Calculated properties

According to PBE, MgZn7O8 (space group Pm) (-0.8% biaxial strain in the (010) plane) has a hole effective mass (harmonic mean over directions) of 0.563 m₀, an energy relative to the unstrained structure of 1.025 meV atom⁻¹ and a ⟨σ∥⟩ (tension positive) of -1.396 GPa.
According to LDA, hawleyite (cadmium(II) sulfide) ((111) plane strained biaxially by -1.5%) has a hole effective mass (harmonic mean over directions) of 0.237 m₀. In experiments on unstrained CdS (P63mc), the hole mass is 0.8 m_e (300 K).
At the r²SCAN level, tetragonal BaSrHf2O6 (space group P4/mmm, tetragonal) (-0.5% uniaxial strain parallel to [001]) (remark: doubtful) shows a hole effective mass (harmonic mean over directions) of 1.250 m₀.
At the PBEsol level, VFeP (space group F-43m) (remark: doubtful: the gap is so narrow that the bands may be inverted) shows a hole effective mass (harmonic mean over directions) of 0.997 m₀.